| Formula | Symmetry | Case | Method | Remark | Result |
|---|---|---|---|---|---|
| GaAs | F-43m | Sb on As's site at the Ga core of the perfect 60° dislocation, Burgers vector 1/2⟨110⟩, line along ⟨110⟩, glide plane (111), core structure: glide set, with a 5/7 ring and a single period, one defect per 16.0 Å of line | HSE06 on r2SCAN geometries | not checked against measurements | most stable charge state at the dislocation core with the Fermi level at mid-gap 0.00 e; thermodynamically stable defect charge state in bulk, midgap Fermi level 0.00 e |
| rhodium interstitial in amorphous SnO$_2$ | - | E$_F$ at midgap | PBEsol on r2SCAN geometries | not checked against measurements; a learned potential made the glass; charge or spin leaves the guest in some cells; this method may prefer other sites | equilibrium charge state 3 e |
| Si (elemental silicon) | Fd-3m, #227 | interstitial arsenic atom at a 90° Shockley partial dislocation, Burgers vector 1/6⟨112⟩, line along ⟨110⟩, glide plane (111), core structure: glide set, with the double-period reconstruction, one defect per 15.4 Å of line | HSE06 on r2SCAN geometries | not checked against measurements | most stable charge state at the dislocation core with the Fermi level at mid-gap 0.00 e; thermodynamically stable defect charge state in bulk, midgap Fermi level 0.00 e; (+1/0) transition level above the bulk valence band maximum for the defect at the dislocation core 0.37 eV; charge transition level ε(+3/0) in the bulk, relative to the VBM 0.36 eV; charge transition level ε(0/-1) in the bulk, relative to the VBM 0.81 eV |
| ZnO (zinc(II) oxide) | P6$_3$mc, #186 | substitutional Cd on the Zn site at a perfect basal ⟨a⟩ screw dislocation, Burgers vector 1/3⟨11-20⟩, line along ⟨11-20⟩, core structure: shuffle set, in the middle of a six-membered ring, one defect per 12.9 Å of line | HSE06 on r2SCAN geometries | not checked against measurements | most stable charge state at the dislocation core with the Fermi level at mid-gap 0.00 e; thermodynamically stable defect charge state in bulk, midgap Fermi level 0.00 e |
| AlSb (aluminium antimonide) | F-43m, #216 | S_Sb substitutional defect at a 30° Shockley partial with Sb core, Burgers vector 1/6⟨112⟩, line along ⟨110⟩, glide plane (111), core structure: glide set, with its core atoms paired along the line, one defect per 17.5 Å of line | HSE06 on r2SCAN geometries | not checked against measurements | most stable charge state at the dislocation core with the Fermi level at mid-gap -1 e; thermodynamically stable defect charge state in bulk, midgap Fermi level 1 e; charge transition level ε(+1/-1) in the bulk, relative to the VBM 1.42 eV |
| an extra Ti atom in amorphous Al3O3N | - | Fermi level at mid-gap | r2SCAN | not checked against measurements; a learned potential made the glass | equilibrium charge state 3 e |
| lithium interstitial in amorphous HfAl$_2$O$_5$ | - | E$_F$ at midgap | PBEsol on r2SCAN geometries | not checked against measurements; a learned potential made the glass | equilibrium charge state 1 e |
| an extra Ir atom in amorphous SiBCN with 8% H | - | Fermi level at mid-gap | r2SCAN+rVV10 on r2SCAN geometries | not checked against measurements; the glass is a bond-switching model; no lower charge was tried; the guest binds to a flaw of the glass in some cells | equilibrium charge state -1 e |
| InP (indium(III) phosphide) | F-43m, #216 | In-site Cd at the 30° P-core Shockley partial, Burgers vector 1/6⟨112⟩, line along ⟨110⟩, glide plane (111), core structure: glide set, with its core atoms paired along the line, one defect per 16.7 Å of line | HSE06 on r2SCAN geometries | not checked against measurements | most stable charge state at the dislocation core with the Fermi level at mid-gap -1 e; thermodynamically stable defect charge state in bulk, midgap Fermi level -1 e |
| SiC (carborundum) | P6$_3$mc, #186 | P substituting for C at an a-type threading edge dislocation (TED), polytype 4H, 1/3⟨11-20⟩(1-100) slip system, ξ = [0001], minimum-energy core among those found, linear defect density of 1 per 10.1 Å | HSE06 on r2SCAN geometries | not checked against measurements | most stable charge state at the dislocation core with the Fermi level at mid-gap 0.00 e; thermodynamically stable defect charge state in bulk, midgap Fermi level 1 e; (+2/+1) transition level above the bulk valence band maximum for the defect at the dislocation core 1.01 eV; (+1/0) transition level above the bulk valence band maximum for the defect at the dislocation core 1.54 eV; (0/-1) transition level above the bulk valence band maximum for the defect at the dislocation core 1.72 eV |
| indium interstitial in amorphous Ta$_3$N$_5$ | - | E$_F$ at midgap | r2SCAN+rVV10 on r2SCAN geometries | not checked against measurements; a learned potential made the glass | equilibrium charge state 3 e |
| GaN (gallium(III) nitride) | P6$_3$mc, #186 | P substituting for N at an a-type threading edge dislocation (TED), Burgers vector 1/3⟨11-20⟩, line along [0001], glide plane (1-100), core structure: 8 ring, one defect per 10.4 Å of line | HSE06 on r2SCAN geometries | not checked against measurements | most stable charge state at the dislocation core with the Fermi level at mid-gap 0.00 e; thermodynamically stable defect charge state in bulk, midgap Fermi level 0.00 e; (+2/0) transition level above the bulk valence band maximum for the defect at the dislocation core 1.36 eV; (0/-2) transition level above the bulk valence band maximum for the defect at the dislocation core 2.56 eV; charge transition level ε(+1/0) in the bulk, relative to the VBM 0.04 eV |
| an extra Nb atom in hydrogenated amorphous silicon nitride (SiN:H) with 20% H | - | Fermi level at mid-gap | HSE06 on r2SCAN geometries | not checked against measurements; the glass is a bond-switching model; no lower charge was tried | equilibrium charge state 1 e |
| germanium interstitial in amorphous ZrO$_2$ | - | E$_F$ at midgap | r2SCAN+rVV10 on r2SCAN geometries | not checked against measurements; a learned potential made the glass | equilibrium charge state 4 e |
| an extra Na atom in amorphous HfO2 | - | Fermi level at mid-gap | PBEsol on r2SCAN geometries | not checked against measurements; a learned potential made the glass | equilibrium charge state 1 e |
| titanium interstitial in amorphous SiO$_2$ | - | E$_F$ at midgap | r2SCAN | not checked against measurements; a learned potential made the glass | equilibrium charge state 1 e |
| Rh interstitial defect in hydrogenated amorphous silicon nitride with excess Si (SiN:H, 13 at.% H) | - | E$_F$ at midgap | HSE06 on r2SCAN geometries | not checked against measurements; the glass is a bond-switching model; no lower charge was tried | equilibrium charge state -1 e |
| AlAs (aluminium arsenide) | F-43m, #216 | Zn_i at the 90° As-core Shockley partial, Burgers vector 1/6⟨112⟩, line along ⟨110⟩, glide plane (111), core structure: glide set, with the double-period reconstruction, one defect per 16.1 Å of line | HSE06 on r2SCAN geometries | not checked against measurements | most stable charge state at the dislocation core with the Fermi level at mid-gap -2 e; thermodynamically stable defect charge state in bulk, midgap Fermi level 2 e; charge transition level ε(+2/0) in the bulk, relative to the VBM 1.34 eV |
| GaSb (gallium(III) antimonide) | F-43m, #216 | Sb-site Te at the 30° Ga-core Shockley partial, Burgers vector 1/6⟨112⟩, line along ⟨110⟩, glide plane (111), core structure: glide set, with its core atoms paired along the line, one defect per 17.3 Å of line | HSE06 on r2SCAN geometries | not checked against measurements; an electronic state is unsure | most stable charge state at the dislocation core with the Fermi level at mid-gap 1 e; thermodynamically stable defect charge state in bulk, midgap Fermi level 1 e |
| an extra Ti atom in amorphous Si2N2O | - | Fermi level at mid-gap | HSE06 on r2SCAN geometries | not checked against measurements; a learned potential made the glass; the guest binds to a flaw of the glass in some cells | equilibrium charge state 1 e |